{"compound": "orthorhombic Si3Ge2Sn", "space_group": "Imm2, #44", "system": "(010) facet, 6.0 Å film, hydrogen-capped", "method": "PBE", "ionization energy [eV]": 4.32}
{"compound": "rhombohedral AlCu2Ag2", "space_group": "R3m, #160", "system": "Si incorporated on the Al sublattice (Si_Al), 25% Si", "method": "PBE", "N(E) within ~0.4 eV of E_F [states/eV per atom]": 0.280}
{"compound": "rock salt calcium selenide", "system": "Te incorporated on the Se sublattice (Te_Se), 1 in 16", "method": "SevenNet-0 (machine-learned potential)", "substitution energy E_sub [eV]": 0.92}
{"compound": "orthorhombic MgKAs", "space_group": "Pmmn, #59", "system": "Bi incorporated on the Mg sublattice (Bi_Mg), under -3% of biaxial strain in the (100) plane (on the ordered crystal's own axes), 1 in 8", "method": "PBEsol0", "remark": "doubtful", "total magnetization of the cell [μ_B]": 0.250, "largest local spin magnetic moment μ_spin [μ_B]": 0.073}
{"compound": "Na4IrO4", "space_group": "I4/m", "system": "(001) surface, 4.8 Å film", "method": "PBE", "mean nearest-neighbor separation [angstrom]": 2.090, "film thickness measured between the outermost atomic centers [angstrom]": 2.366, "smallest interatomic separation [angstrom]": 1.948}
{"compound": "tetragonal copper mercury iodide", "method": "PBE", "lattice parameter a [angstrom]": 6.183, "c-axis lattice parameter [angstrom]": 12.93, "theoretical density [g/cm3]": 5.613, "mean nearest-neighbor separation [angstrom]": 2.684, "smallest interatomic separation [angstrom]": 2.648, "measured": "a = 6.078, c = 12.254 Å (β), density = 6.116 g/cm³ (tetragonal (red))"}
{"compound": "phenacite-type germanium(IV) nitride", "system": "C incorporated on the N sublattice (C_N) (site 2 of 2), 1 in 16", "method": "PBEsol", "total magnetization of the cell [μ_B]": 1, "largest local spin magnetic moment μ_spin [μ_B]": 0.423}
{"compound": "orthorhombic In2Ag3Cd3", "space_group": "Fmmm, #69", "method": "r2SCAN", "average distance from Cd to its 12 nearest neighbors [angstrom]": 3.055}
{"compound": "cubic Al2Hf", "space_group": "Fd-3m, #227", "method": "WC", "N(E) within ~0.4 eV of E_F [states/eV per atom]": 0.381}
{"compound": "γ-TaNO", "system": "(100) facet, 6.2 Å film", "method": "HSE06@PBE", "conduction band minimum below the vacuum level [eV]": 4.31}
{"compound": "B2 cesium chloride", "system": "(110) facet, 11.5 Å film", "method": "HSE06@PBE", "conduction band minimum below the vacuum level [eV]": 0.78}
{"compound": "β-tungsten", "method": "PBEsol", "N(E) within ~0.2 eV of E_F [states/eV per atom]": 0.300}
{"compound": "dolomite-type SrB2SnO6", "system": "In incorporated on the Sn sublattice (In_Sn), 1 in 4", "method": "r2SCAN", "total magnetization of the cell [μ_B]": 1, "largest local spin magnetic moment μ_spin [μ_B]": 0.061}
{"compound": "orthorhombic ordered Nb0.5Ta0.5TiSi2", "space_group": "Pmmm, #47", "system": "neutral Nb on the Si site (Nb_Si) (site 2 of 2), 32-atom cell", "method": "SCAN", "N(E) within ~0.4 eV of E_F [states/eV per atom]": 0.527}
{"compound": "trigonal Al10MoTi", "space_group": "P312, #149", "system": "neutral Ti on the Al site (Ti_Al) (site 4 of 5), 36-atom cell", "method": "PBE", "mean radial displacement of the defect's first coordination shell (positive outward) [angstrom]": 0.012, "largest displacement of a host atom [angstrom]": 0.028}
{"compound": "monoclinic BiSb5Te9", "space_group": "Cm, #8", "system": "ultrathin sheet, 1 layer", "method": "PBE+D3(BJ)", "conduction band minimum below the vacuum level [eV]": 4.20}
{"compound": "hexagonal VTaN2", "space_group": "P-6m2, #187", "system": "(11-20) facet, 8.5 Å film", "method": "PBE", "work function Φ [eV]": 4.08}
{"compound": "trigonal silver hydride", "space_group": "P3m1, #156", "system": "neutral Ag vacancy defect (Vac_Ag), 36-atom cell", "method": "PW91", "calculated maximum gap around the Fermi energy [eV]": 1.016, "calculated HOMO-LUMO energy gap ΔE_HL [eV]": 0.000}
{"compound": "hexagonal In2CaP2", "space_group": "P63/mmc, #194", "system": "(11-20) facet, 8.0 Å film", "method": "r²SCAN+D4", "ionization energy [eV]": 4.05}
{"compound": "monoclinic ordered Hf0.8Zr0.2S2", "space_group": "C2/m, #12", "system": "ultrathin sheet, 1 layer", "method": "SevenNet-0+D3(BJ) (machine-learned potential)", "energy of cleavage [J/m²]": 0.42}
{"compound": "delafossite CuLaO2", "system": "neutral O vacancy defect (Vac_O), 32-atom cell, from the pure elements", "method": "PBEsol", "remark": "doubtful", "ΔE_f [eV]": 5.31}
{"compound": "cubic copper", "space_group": "Fm-3m, #225", "system": "substitutional Co atom (Co_Cu), 1 in 27", "method": "PBE", "N(E) within ~0.4 eV of E_F [states/eV per atom]": 0.381, "DOS spin polarization near E_F [%]": -24.04, "total magnetization of the cell [μ_B]": 0.647, "largest local spin magnetic moment μ_spin [μ_B]": 0.813}
{"compound": "orthorhombic BTO", "space_group": "Amm2, #38", "system": "neutral Ti vacancy defect (Vac_Ti), under -1.6% of biaxial strain in the (001) plane, 30-atom cell, from the pure elements", "method": "PBEsol", "ΔE_f [eV]": 14.73}
{"compound": "CsCl-type nickel monoaluminide", "system": "(110) facet, 10.1 Å film", "method": "PW91", "N(E) within ~0.2 eV of E_F [states/eV per atom]": 0.506}
{"compound": "ordered W0.5Mo0.5STe", "system": "vanadium incorporated on the Mo sublattice in a sheet, under +2.4% of biaxial strain in its plane, 25% V", "method": "r2SCAN", "total magnetization of the cell [μ_B]": 1, "largest local spin magnetic moment μ_spin [μ_B]": 0.696}
{"compound": "BiSbSeTe2", "system": "neutral Bi on the Sb site (Bi_Sb) in a sheet, 20-atom cell", "method": "PBE", "thickness d from the bottommost to the topmost atom [angstrom]": 7.292, "mean radial displacement of the defect's first coordination shell (positive outward) [angstrom]": 0.048, "largest displacement of a host atom [angstrom]": 0.079}
{"compound": "monoclinic Pt3PdGe2Si2", "space_group": "Pm, #6", "method": "PBEsol", "N(E) within ~0.4 eV of E_F [states/eV per atom]": 0.260, "ΔE_mix vs. Pmn21 Pd2GeSi and Pmn21 Pt2GeSi [meV atom⁻¹]": -10.51}
{"compound": "matlockite-type barium hydride chloride", "system": "(100) facet, 4.4 Å film", "method": "rSCAN", "remark": "doubtful: it includes the strain energy of another functional's geometry", "E_surf [J/m²]": 0.41}
{"compound": "orthorhombic Al2SnO4", "space_group": "Ama2, #40", "method": "revPBE", "remark": "doubtful: it includes the strain energy of another functional's geometry", "enthalpy of formation [eV/atom]": -2.36}
{"compound": "Ba2MnO3", "space_group": "C2/c", "system": "(001) surface, 19.0 Å film", "method": "PET-OMat-S (machine-learned potential)", "remark": "not the ground state", "E_surf [J/m²]": 0.61}
{"compound": "tetragonal MoW2", "space_group": "I4/mmm, #139", "system": "(001) facet, 9.5 Å film", "method": "PW91", "N(E) within ~0.2 eV of E_F [states/eV per atom]": 0.973}
{"compound": "rhombohedral ordered Ga0.5Al0.5P0.5Sb0.5", "space_group": "R3m, #160", "system": "Te incorporated on the Sb sublattice (Te_Sb) (next to 1 Al and 3 Ga), 1 in 8", "method": "PBEsol", "lattice parameter a [angstrom]": 4.107, "c-axis lattice parameter [angstrom]": 40.16, "average distance from the impurity site to the 4 nearest atoms [angstrom]": 2.696, "relative change in volume per atom [%]": 0.018}